crystal & case & method & remark & total electron-impact ionization cross section Q_ion(50 eV) [Å²] & total electron-impact ionization cross section Q_ion(70 eV) [Å²] & total electron-impact ionization cross section Q_ion(100 eV) [Å²] & total electron-impact ionization cross section Q_ion(200 eV) [Å²] & total electron-impact ionization cross section Q_ion(500 eV) [Å²] & total electron-impact ionization cross section Q_ion(1000 eV) [Å²] \\
\hline
gaseous Cr(CO)4(OH2) & name: aquatetracarbonylchromium & binary-encounter-Bethe (BEB) theory on Hartree-Fock orbitals with an ωB97M-V threshold & not checked against measurements; its ionization threshold is unsure & 14.5 & 16.4 & 16.9 & 14.7 & 9.36 & 5.86 \\
gaseous TiF(OH) & name: fluoro(hydroxo)titanium & binary-encounter-Bethe (BEB) theory on G0W0 levels//ωB97X-D3(BJ) & not checked against measurements & 6.60 & 7.27 & 7.43 & 6.41 & 4.06 & 2.54 \\
gaseous Au(PMe3) & name: (trimethylphosphine)gold & binary-encounter-Bethe (BEB) theory on G0W0 levels//ωB97X-D3(BJ) & not checked against measurements & 20.8 & 21.5 & 20.6 & 16.1 & 9.35 & 5.65 \\
gaseous Mo(dmae) & name: (2-dimethylaminoethoxo)molybdenum & binary-encounter-Bethe (BEB) theory on G0W0 levels//ωB97X-D3(BJ) & not checked against measurements & 22.1 & 23.1 & 22.4 & 17.7 & 10.4 & 6.31 \\
gaseous CoCp(CO)(thf) & name: carbonyl(cyclopentadienyl)(tetrahydrofuran)cobalt & binary-encounter-Bethe (BEB) theory on Hartree-Fock orbitals with an ωB97M-V threshold & not checked against measurements; its ionization threshold is unsure; a ground state's spin is unsure & 24.2 & 26.5 & 26.6 & 22.3 & 13.7 & 8.48 \\
gaseous Ta(SH) & name: (sulfanyl)tantalum & binary-encounter-Bethe (BEB) theory on G0W0 levels//ωB97X-D3(BJ) & not checked against measurements; a ground state's spin is unsure & 11.8 & 11.6 & 10.6 & 7.78 & 4.33 & 2.57 \\
gaseous BCl2(PH3) & name: dichloro(phosphine)boron & binary-encounter-Bethe (BEB) theory on G0W0 levels//ωB97X-D3(BJ) & not checked against measurements & 14.1 & 14.4 & 13.5 & 10.2 & 5.71 & 3.40 \\
gaseous Ag(dmae) & name: (2-dimethylaminoethoxo)silver & binary-encounter-Bethe (BEB) theory on G0W0 levels//ωB97X-D3(BJ) & not checked against measurements & 21.5 & 22.9 & 22.6 & 18.4 & 11.1 & 6.80 \\
gaseous Mn(allyl)2 & name: bis(allyl)manganese & binary-encounter-Bethe (BEB) theory on G0W0 levels//ωB97X-D3(BJ) & not checked against measurements; a ground state's spin is unsure & 20.3 & 21.4 & 20.8 & 16.8 & 10.0 & 6.15 \\
gaseous W(NtBu) & name: (tert-butylimido)tungsten & binary-encounter-Bethe (BEB) theory on G0W0 levels//ωB97X-D3(BJ) & not checked against measurements & 20.6 & 21.2 & 20.1 & 15.6 & 9.01 & 5.43 \\
gaseous SnH2(vinyl) & name: dihydrido(vinyl)tin & binary-encounter-Bethe (BEB) theory on G0W0 levels//ωB97X-D3(BJ) & not checked against measurements & 10.5 & 10.5 & 9.82 & 7.33 & 4.10 & 2.44 \\
gaseous Ni(CO)(PH3) & name: carbonyl(phosphine)nickel & binary-encounter-Bethe (BEB) theory on G0W0 levels//ωB97X-D3(BJ) & not checked against measurements & 12.5 & 13.4 & 13.5 & 11.6 & 7.57 & 4.83 \\
gaseous Y(NH2)2 & name: diamidoyttrium & binary-encounter-Bethe (BEB) theory on G0W0 levels//ωB97X-D3(BJ) & not checked against measurements & 11.8 & 11.9 & 11.3 & 8.71 & 5.03 & 3.03 \\
gaseous AlCl2(PH3) & name: dichloro(phosphine)aluminium & binary-encounter-Bethe (BEB) theory on G0W0 levels//ωB97X-D3(BJ) & not checked against measurements & 15.2 & 15.3 & 14.3 & 10.6 & 5.89 & 3.49 \\
gaseous Ir(NH2) & name: amidoiridium & binary-encounter-Bethe (BEB) theory on G0W0 levels//ωB97X-D3(BJ) & not checked against measurements & 10.9 & 11.2 & 10.7 & 8.41 & 4.94 & 2.99 \\
gaseous IrCp(CNMe) & name: (cyclopentadienyl)(methyl isocyanide)iridium & binary-encounter-Bethe (BEB) theory on G0W0 levels//ωB97X-D3(BJ) & not checked against measurements; a ground state's spin is unsure & 27.8 & 28.7 & 27.5 & 21.6 & 12.6 & 7.59 \\
gaseous ScS & name: scandium monosulfide & binary-encounter-Bethe (BEB) theory on G0W0 levels//ωB97X-D3(BJ) & not checked against measurements & 10.1 & 9.81 & 8.98 & 6.61 & 3.68 & 2.19 \\
gaseous HfCl2I & name: dichloroiodohafnium & binary-encounter-Bethe (BEB) theory on G0W0 levels//ωB97X-D3(BJ) & not checked against measurements & 16.4 & 16.5 & 15.5 & 11.6 & 6.55 & 3.91 \\
gaseous Y(NMe2)2(OH) & name: bis(dimethylamido)(hydroxo)yttrium & binary-encounter-Bethe (BEB) theory on G0W0 levels//ωB97X-D3(BJ) & not checked against measurements & 23.9 & 25.2 & 24.5 & 19.4 & 11.4 & 6.91 \\
gaseous CH2NH2 & name: aminomethyl radical & binary-encounter-Bethe (BEB) theory on G0W0 levels//ωB97X-D3(BJ) & not checked against measurements & 5.59 & 5.91 & 5.74 & 4.56 & 2.67 & 1.62 \\
gaseous Co(EtCp) & name: (ethylcyclopentadienyl)cobalt & binary-encounter-Bethe (BEB) theory on G0W0 levels//ωB97X-D3(BJ) & not checked against measurements & 21.9 & 23.2 & 22.9 & 18.8 & 11.5 & 7.15 \\
gaseous RhCp(NCMe) & name: (acetonitrile)(cyclopentadienyl)rhodium & binary-encounter-Bethe (BEB) theory on Hartree-Fock orbitals with an ωB97M-V threshold & not checked against measurements & 20.3 & 21.7 & 21.4 & 17.3 & 10.4 & 6.33 \\
gaseous [Al(NMe2)3]2 & name: tris(dimethylamido)aluminium dimer & binary-encounter-Bethe (BEB) theory on G0W0 levels//ωB97X-D3(BJ) & not checked against measurements & 55.8 & 58.7 & 56.7 & 44.6 & 25.9 & 15.6 \\
gaseous W(vtms)(CO)4 & name: tetracarbonyl(vinyltrimethylsilane)tungsten & binary-encounter-Bethe (BEB) theory on Hartree-Fock orbitals with an ωB97M-V threshold & not checked against measurements & 29.0 & 31.3 & 31.0 & 25.2 & 15.1 & 9.24 \\